First-principles data

## Pd₉Cu₂Sn in P4/mmm
DFT (r2SCAN) results
mean Bader basin volume (Pd): 15.5 Å³
mean Bader basin volume (Cu): 11.3 Å³
mean Bader basin volume (Sn): 15.0 Å³

## NiPtAu in I4mm
DFT (r2SCAN) results
mean Bader basin volume (Ni): 10.1 Å³
mean Bader basin volume (Pt): 16.7 Å³
mean Bader basin volume (Au): 16.9 Å³

## CsRb2AlSb2 in Ibam
r²SCAN+rVV10 results
mean Bader basin volume (Cs): 41.6 Å³
mean Bader basin volume (Rb): 33.6 Å³
mean Bader basin volume (Al): 12.0 Å³
mean Bader basin volume (Sb): 60.8 Å³

## CaFe₃Ge₂ in P6₃/mmc
DFT (r2SCAN) results
mean Bader basin volume (Ca): 14.2 Å³
mean Bader basin volume (Fe): 13.4 Å³
mean Bader basin volume (Ge): 22.4 Å³

## Mg₃Zn₂Sn in P4/mmm
DFT (r2SCAN) results
mean Bader basin volume (Mg): 6.8 Å³
mean Bader basin volume (Zn): 29.5 Å³
mean Bader basin volume (Sn): 37.0 Å³

## ZrFeAl5 in P4/mmm
DFT (r2SCAN) results
mean Bader basin volume (Zr): 16.0 Å³
mean Bader basin volume (Fe): 29.8 Å³
mean Bader basin volume (Al): 13.5 Å³

## Ti6Pd5Cu in Immm
DFT (r2SCAN) results
mean Bader basin volume (Ti): 10.9 Å³
mean Bader basin volume (Pd): 20.2 Å³
mean Bader basin volume (Cu): 16.1 Å³

## AlP₃ in R3̄m
DFT (r2SCAN) results
mean Bader basin volume (Al): 6.8 Å³
mean Bader basin volume (P): 20.6 Å³